1. La-Al compound La3Al (space group Pm-3m, no. 221), r2SCAN-relaxed structure: PBEsol + Boltzmann transport with a constant mean free path (remark: not checked against measurements; the lattice has imaginary phonons at 295 K in one or more functionals) orbital contribution to the transverse MR ratio (3-axis avg., B·λ = 100 T·nm) 1.9 %, orbital contribution to the transverse MR ratio (3-axis avg., B·λ = 1000 T·nm) 45 %, orbital LMR at B × MFP = 100 T nm (mean of three axes) 1.5 %, orbital LMR at B × MFP = 1000 T nm (mean of three axes) 37 %
2. lutetium rhodium boride LuRh4B4 (space group P42/nmc, no. 137), r2SCAN-relaxed structure: LAK + Boltzmann transport with a constant mean free path (remark: not checked against measurements) orbital contribution to the transverse MR ratio (3-axis avg., B·λ = 100 T·nm) 1.7 %, orbital contribution to the transverse MR ratio (3-axis avg., B·λ = 1000 T·nm) 36 %, orbital LMR at B × MFP = 100 T nm (mean of three axes) 0.92 %, orbital LMR at B × MFP = 1000 T nm (mean of three axes) 18 %
3. LaPt4Ge12 (space group Im-3), r2SCAN structure: r2SCAN+SOC + Boltzmann transport with a constant mean free path (remark: not checked against measurements) orbital contribution to the transverse MR ratio (3-axis avg., B·λ = 100 T·nm) 4.5 %, orbital contribution to the transverse MR ratio (3-axis avg., B·λ = 1000 T·nm) 110 %, orbital LMR at B × MFP = 100 T nm (mean of three axes) 2.2 %, orbital LMR at B × MFP = 1000 T nm (mean of three axes) 34 %
4. Pt-Hg compound PtHg2 (space group P4/mmm, no. 123), r2SCAN-relaxed structure: LAK + Boltzmann transport with a constant mean free path (remark: not checked against measurements; the lattice has imaginary phonons at 295 K in one or more functionals) orbital contribution to the transverse MR ratio (3-axis avg., B·λ = 100 T·nm) 0.49 %, orbital contribution to the transverse MR ratio (3-axis avg., B·λ = 1000 T·nm) 17 %, orbital LMR at B × MFP = 100 T nm (mean of three axes) 0.23 %, orbital LMR at B × MFP = 1000 T nm (mean of three axes) 8.6 %
5. Y2B3C2 (space group Cmmm, no. 65), r2SCAN-optimized geometry with lattice parameters a < c < b: LAK + Boltzmann transport with a constant mean free path (remark: not checked against measurements) orbital contribution to the transverse MR ratio (3-axis avg., B·λ = 100 T·nm) 0.95 %, orbital contribution to the transverse MR ratio (3-axis avg., B·λ = 1000 T·nm) 32 %, orbital LMR at B × MFP = 100 T nm (mean of three axes) 0.47 %, orbital LMR at B × MFP = 1000 T nm (mean of three axes) 10 %
6. L21 Ni2VAl, r2SCAN-relaxed structure: LAK + Boltzmann transport with a constant mean free path (remark: not checked against measurements; the lattice has imaginary phonons at 295 K in one or more functionals) orbital contribution to the transverse MR ratio (3-axis avg., B·λ = 100 T·nm) 0.53 %, orbital contribution to the transverse MR ratio (3-axis avg., B·λ = 1000 T·nm) 31 %, orbital LMR at B × MFP = 100 T nm (mean of three axes) 0.22 %, orbital LMR at B × MFP = 1000 T nm (mean of three axes) 4.4 %
7. La-Pd-In compound LaPd2In (space group P63/mmc, no. 194), r2SCAN-relaxed structure: r2SCAN + Boltzmann transport with a constant mean free path (remark: not checked against measurements) orbital contribution to the transverse MR ratio (3-axis avg., B·λ = 100 T·nm) 2.5 %, orbital contribution to the transverse MR ratio (3-axis avg., B·λ = 1000 T·nm) 43 %, orbital LMR at B × MFP = 100 T nm (mean of three axes) 1.5 %, orbital LMR at B × MFP = 1000 T nm (mean of three axes) 18 %
8. Ca-Pb compound Ca3Pb (space group Pm-3m, no. 221), r2SCAN-relaxed structure: LAK + Boltzmann transport with a constant mean free path (remark: not checked against measurements; its Fermi surface is small, so slight doping could change this greatly; it has a gap, or nearly one, in some functional, so may be no metal; the lattice has imaginary phonons at 295 K in one or more functionals) orbital contribution to the transverse MR ratio (3-axis avg., B·λ = 100 T·nm) 8.3 %, orbital contribution to the transverse MR ratio (3-axis avg., B·λ = 1000 T·nm) 240 %, orbital LMR at B × MFP = 100 T nm (mean of three axes) 3.7 %, orbital LMR at B × MFP = 1000 T nm (mean of three axes) 14 %
9. Na-Tl compound Na2Tl (space group C2221, no. 20), r2SCAN-optimized geometry with lattice parameters a < c < b: r2SCAN + Boltzmann transport with a constant mean free path (remark: not checked against measurements; its Fermi surface is small, so slight doping could change this greatly) orbital contribution to the transverse MR ratio (3-axis avg., B·λ = 100 T·nm) 4.9 %, orbital contribution to the transverse MR ratio (3-axis avg., B·λ = 1000 T·nm) 170 %, orbital LMR at B × MFP = 100 T nm (mean of three axes) 1.7 %, orbital LMR at B × MFP = 1000 T nm (mean of three axes) 18 %
10. α-gold monoselenide, relaxed using the r2SCAN functional, b the shortest axis and a the longest: LAK + Boltzmann transport with a constant mean free path (remark: not checked against measurements; without dispersion, so weakly bound layers or chains may lie too far apart; its Fermi surface is small, so slight doping could change this greatly) orbital contribution to the transverse MR ratio (3-axis avg., B·λ = 100 T·nm) 1.9 %, orbital contribution to the transverse MR ratio (3-axis avg., B·λ = 1000 T·nm) 140 %, orbital LMR at B × MFP = 100 T nm (mean of three axes) 0.25 %, orbital LMR at B × MFP = 1000 T nm (mean of three axes) 3.5 %
11. Re-Al compound ReAl12 (space group Im-3, no. 204), r2SCAN-relaxed structure: LAK + Boltzmann transport with a constant mean free path (remark: not checked against measurements) orbital contribution to the transverse MR ratio (3-axis avg., B·λ = 100 T·nm) 2.4 %, orbital contribution to the transverse MR ratio (3-axis avg., B·λ = 1000 T·nm) 36 %, orbital LMR at B × MFP = 100 T nm (mean of three axes) 1.5 %, orbital LMR at B × MFP = 1000 T nm (mean of three axes) 33 %
12. B1 zirconium carbide, r2SCAN-relaxed structure: LAK + Boltzmann transport with a constant mean free path (remark: not checked against measurements) orbital contribution to the transverse MR ratio (3-axis avg., B·λ = 100 T·nm) 1.6 %, orbital contribution to the transverse MR ratio (3-axis avg., B·λ = 1000 T·nm) 67 %, orbital LMR at B × MFP = 100 T nm (mean of three axes) 0.12 %, orbital LMR at B × MFP = 1000 T nm (mean of three axes) 2.3 %
13. dinickel germanide (Ni2Ge) (space group Pnma, no. 62), r²SCAN geometry, b < a < c setting: r2SCAN + Boltzmann transport with a constant mean free path (remark: not checked against measurements) orbital contribution to the transverse MR ratio (3-axis avg., B·λ = 100 T·nm) 1.2 %, orbital contribution to the transverse MR ratio (3-axis avg., B·λ = 1000 T·nm) 25 %, orbital LMR at B × MFP = 100 T nm (mean of three axes) 0.75 %, orbital LMR at B × MFP = 1000 T nm (mean of three axes) 15 %
14. Zr5Sb3S (space group P63/mcm, no. 193), r2SCAN-relaxed structure: r2SCAN + Boltzmann transport with a constant mean free path (remark: not checked against measurements) orbital contribution to the transverse MR ratio (3-axis avg., B·λ = 100 T·nm) 4.4 %, orbital contribution to the transverse MR ratio (3-axis avg., B·λ = 1000 T·nm) 91 %, orbital LMR at B × MFP = 100 T nm (mean of three axes) 2.1 %, orbital LMR at B × MFP = 1000 T nm (mean of three axes) 26 %
15. strontium nickel germanide SrNiGe2 (space group Cmcm, no. 63), structure optimized with r2SCAN, axes chosen so that b > a > c: LAK + Boltzmann transport with a constant mean free path (remark: not checked against measurements) orbital contribution to the transverse MR ratio (3-axis avg., B·λ = 100 T·nm) 1.8 %, orbital contribution to the transverse MR ratio (3-axis avg., B·λ = 1000 T·nm) 47 %, orbital LMR at B × MFP = 100 T nm (mean of three axes) 0.69 %, orbital LMR at B × MFP = 1000 T nm (mean of three axes) 16 %
16. Lu-Ni-Ga compound Lu4NiGa12 (space group Im-3m, no. 229), r2SCAN-relaxed structure: LAK + Boltzmann transport with a constant mean free path (remark: not checked against measurements) orbital contribution to the transverse MR ratio (3-axis avg., B·λ = 100 T·nm) 10 %, orbital contribution to the transverse MR ratio (3-axis avg., B·λ = 1000 T·nm) 290 %, orbital LMR at B × MFP = 100 T nm (mean of three axes) 6.0 %, orbital LMR at B × MFP = 1000 T nm (mean of three axes) 45 %
17. L12 ScRh3, r2SCAN-relaxed structure: LAK + Boltzmann transport with a constant mean free path (remark: not checked against measurements) orbital contribution to the transverse MR ratio (3-axis avg., B·λ = 100 T·nm) 0.76 %, orbital contribution to the transverse MR ratio (3-axis avg., B·λ = 1000 T·nm) 29 %, orbital LMR at B × MFP = 100 T nm (mean of three axes) 0.20 %, orbital LMR at B × MFP = 1000 T nm (mean of three axes) 2.7 %
18. iodine (I) (space group Immm, no. 71), r2SCAN-optimized geometry with lattice parameters a < b < c: PBEsol + Boltzmann transport with a constant mean free path (remark: not checked against measurements; without dispersion, so weakly bound layers or chains may lie too far apart; the lattice has imaginary phonons at 295 K in one or more functionals) orbital contribution to the transverse MR ratio (3-axis avg., B·λ = 100 T·nm) 0.28 %, orbital contribution to the transverse MR ratio (3-axis avg., B·λ = 1000 T·nm) 12 %, orbital LMR at B × MFP = 100 T nm (mean of three axes) 0.33 %, orbital LMR at B × MFP = 1000 T nm (mean of three axes) 8.5 %
19. lutetium iridium germanide LuIrGe (space group Pnma, no. 62), r²SCAN geometry, b < a < c setting: r2SCAN+SOC + Boltzmann transport with a constant mean free path (remark: not checked against measurements) orbital contribution to the transverse MR ratio (3-axis avg., B·λ = 100 T·nm) 1.1 %, orbital contribution to the transverse MR ratio (3-axis avg., B·λ = 1000 T·nm) 37 %, orbital LMR at B × MFP = 100 T nm (mean of three axes) 0.34 %, orbital LMR at B × MFP = 1000 T nm (mean of three axes) 9.1 %
20. rocksalt mercury telluride (space group Fm-3m, no. 225), r2SCAN-relaxed structure: r2SCAN+SOC + Boltzmann transport with a constant mean free path (remark: not checked against measurements; without dispersion, so weakly bound layers or chains may lie too far apart; the lattice has imaginary phonons at 295 K in one or more functionals) orbital contribution to the transverse MR ratio (3-axis avg., B·λ = 100 T·nm) 0.76 %, orbital contribution to the transverse MR ratio (3-axis avg., B·λ = 1000 T·nm) 36 %, orbital LMR at B × MFP = 100 T nm (mean of three axes) 0.082 %, orbital LMR at B × MFP = 1000 T nm (mean of three axes) 2.9 %
21. Os-Al compound Os4Al13 (space group C2/m, no. 12), relaxed using the r2SCAN functional, b the shortest axis and a the longest: HSE06 + Boltzmann transport with a constant mean free path (remark: not checked against measurements) orbital contribution to the transverse MR ratio (3-axis avg., B·λ = 100 T·nm) 1.9 %, orbital contribution to the transverse MR ratio (3-axis avg., B·λ = 1000 T·nm) 53 %, orbital LMR at B × MFP = 100 T nm (mean of three axes) 0.93 %, orbital LMR at B × MFP = 1000 T nm (mean of three axes) 21 %
22. strontium ruthenium arsenide SrRu2As2 (space group I4/mmm, no. 139), r2SCAN-relaxed structure: r2SCAN + Boltzmann transport with a constant mean free path (remark: not checked against measurements) orbital contribution to the transverse MR ratio (3-axis avg., B·λ = 100 T·nm) 0.46 %, orbital contribution to the transverse MR ratio (3-axis avg., B·λ = 1000 T·nm) 18 %, orbital LMR at B × MFP = 100 T nm (mean of three axes) 0.076 %, orbital LMR at B × MFP = 1000 T nm (mean of three axes) 2.0 %
23. Y-Rh compound YRh3 (space group P63/mmc, no. 194), r2SCAN-relaxed structure: PBEsol + Boltzmann transport with a constant mean free path (remark: not checked against measurements) orbital contribution to the transverse MR ratio (3-axis avg., B·λ = 100 T·nm) 3.9 %, orbital contribution to the transverse MR ratio (3-axis avg., B·λ = 1000 T·nm) 68 %, orbital LMR at B × MFP = 100 T nm (mean of three axes) 1.5 %, orbital LMR at B × MFP = 1000 T nm (mean of three axes) 17 %
24. rock-salt HfN (space group Fm-3m), r2SCAN structure: r2SCAN + Boltzmann transport with a constant mean free path (remark: not checked against measurements) orbital contribution to the transverse MR ratio (3-axis avg., B·λ = 100 T·nm) 0.51 %, orbital contribution to the transverse MR ratio (3-axis avg., B·λ = 1000 T·nm) 8.4 %, orbital LMR at B × MFP = 100 T nm (mean of three axes) 0.29 %, orbital LMR at B × MFP = 1000 T nm (mean of three axes) 2.8 %